With HSE06, we obtain for In2SnGeS4 (P2/m) an average DOS within approximately ±0.2 eV of the Fermi level of 0.332 states/eV per atom. With HSE06, we obtain for LiScRhPt (F-43m) (in the MgScRhPt lattice) an average DOS within approximately ±0.2 eV of the Fermi level of 0.251 states/eV per atom, an average Fermi velocity of 9.636 10⁵ m/s, a shear modulus (VRH average) of 38.64 GPa, a polycrystalline Young's modulus (Hill) of 102.0 GPa, a stiffness matrix element C11 of 133.2 GPa and a stiffness matrix element C12 of 75.63 GPa. With PBEsol, we obtain for W6PtAl (Pm-3) (remark: doubtful) an average DOS within approximately ±0.2 eV of the Fermi level of 0.379 states/eV per atom. Calculations on W2Co3Ag3 (Amm2) (under 2.5 GPa) with r2SCAN yield an average DOS within approximately ±0.2 eV of the Fermi level of 0.959 states/eV per atom. With r2SCAN, we obtain for NpCo2Ge2 (I4/mmm) an average DOS within approximately ±0.2 eV of the Fermi level of 1.311 states/eV per atom, a spin polarization around the Fermi energy of 62.58 % and a largest atomic spin magnetic moment of 3.465 μB. With HSE06, we obtain for Ba2PdNiSb2 (P-6m2) (under biaxial strain of +1.2% in the (0001) plane) (remark: doubtful: the cells may be in different spin or electronic states, so their differences needn't come from the stated change) an average DOS within approximately ±0.2 eV of the Fermi level of 0.563 states/eV per atom, a spin polarization around the Fermi energy of -40.22 %, a largest atomic spin magnetic moment of 0.250 μB, a strain-induced change in total energy of 3.201 meV per atom and a mean biaxial stress (tension positive) of 1.582 GPa. With r2SCAN, we obtain for ZnHgSSe (P2/m) an average DOS within approximately ±0.2 eV of the Fermi level of 0.260 states/eV per atom. Calculations on Co7Al (Fm-3m) (+1.6% (001) biaxial strain, out-of-plane dimension fixed) with LDA yield an average DOS within approximately ±0.2 eV of the Fermi level of 1.471 states/eV per atom, a spin polarization around the Fermi energy of -64.71 % and a largest atomic spin magnetic moment of 1.468 μB. Calculations on AuIn2BiSe2 (I-4m2) with r2SCAN yield an average DOS within approximately ±0.2 eV of the Fermi level of 0.085 states/eV per atom. Calculations on Sc2Rh6B (Fm-3m) with WC yield an average DOS within approximately ±0.2 eV of the Fermi level of 0.634 states/eV per atom. Calculations on SmIr3B (Pm-3m) (under biaxial strain of +1.5% in the (001) plane) with r2SCAN (remark: doubtful: the cells may be in different spin or electronic states, so their differences needn't come from the stated change) yield an average DOS within approximately ±0.2 eV of the Fermi level of 0.939 states/eV per atom, a spin polarization around the Fermi energy of 43.12 %, a largest atomic spin magnetic moment of 5.006 μB and a strain-induced change in total energy of -29.37 meV per atom. Calculations on TiCuGa2 (Cmcm) with HSE12 yield an average DOS within approximately ±0.2 eV of the Fermi level of 0.340 states/eV per atom. Calculations on OsSn2 (I4/mcm) (+3% uniaxial strain along [100]) with OFR2 (remark: doubtful: the cell's symmetry or starting geometry may have kept it from a lower structure) yield an average DOS within approximately ±0.2 eV of the Fermi level of 0.852 states/eV per atom. With PBEsol, we obtain for α-MoB2 an average DOS within approximately ±0.2 eV of the Fermi level of 0.485 states/eV per atom, an average Fermi velocity of 6.483 10⁵ m/s, a shear modulus (VRH average) of 167.0 GPa, a polycrystalline Young's modulus (Hill) of 426.8 GPa, a stiffness matrix element C11 of 610.5 GPa and a stiffness matrix element C12 of 141.0 GPa. In experiments on MoB2 (phase not stated), the Young's modulus is 569 GPa. With HSE06, we obtain for Rh3Sn4 (R-3m) an average DOS within approximately ±0.2 eV of the Fermi level of 0.571 states/eV per atom. Calculations on Ba2InP2 (Cmc21) (+1.5% biaxial strain in the (001) plane) with r2SCAN (remark: doubtful) yield an average DOS within approximately ±0.2 eV of the Fermi level of 0.291 states/eV per atom. With rev-vdW-DF2, we obtain for Mo2TiSe3Te3 (Cm) (in the Hf2TiSe3Te3 lattice) an average DOS within approximately ±0.2 eV of the Fermi level of 0.548 states/eV per atom. Calculations on NbW2AgAl5 (C2) (+1% (100) biaxial strain, out-of-plane dimension fixed) with WC yield an average DOS within approximately ±0.2 eV of the Fermi level of 0.542 states/eV per atom. With PBEsol+SOC, we obtain for Fe6CSi2 (P-62m) (ISPIN = 1) an average DOS within approximately ±0.2 eV of the Fermi level of 1.545 states/eV per atom. With SOGGA, we obtain for Mg2ZrCu4Ge (P4/mmm) an average DOS within approximately ±0.2 eV of the Fermi level of 0.387 states/eV per atom. With r2SCAN+D3(BJ), we obtain for Ti2SiSbTe2 (P-4m2) an average DOS within approximately ±0.2 eV of the Fermi level of 0.344 states/eV per atom, a shear modulus (VRH average) of 54.98 GPa, a polycrystalline Young's modulus (Hill) of 138.1 GPa, a stiffness matrix element C11 of 153.1 GPa, a stiffness matrix element C12 of 79.43 GPa and a stiffness matrix element C13 of 59.03 GPa. Calculations on VZrCN (R3m) (uniaxial strain ∥ [0001]: +0.5%) with r2SCAN yield an average DOS within approximately ±0.2 eV of the Fermi level of 0.437 states/eV per atom, an average Fermi velocity of 4.073 10⁵ m/s, a strain-induced change in total energy of 0.318 meV per atom and an axial stress under uniaxial loading (tensile positive) of 2.127 GPa. With rev-vdW-DF2, we obtain for ScGe2 (Cmcm) (-0.8% biaxial strain in the (001) plane) an average DOS within approximately ±0.2 eV of the Fermi level of 0.397 states/eV per atom. Calculations on TaRu (P4/mmm) (under biaxial strain of -1% in the (100) plane) with r2SCAN yield an average DOS within approximately ±0.2 eV of the Fermi level of 0.930 states/eV per atom, an average Fermi velocity of 5.043 10⁵ m/s, a strain-induced change in total energy of 4.098 meV per atom and a mean biaxial stress (tension positive) of -4.005 GPa.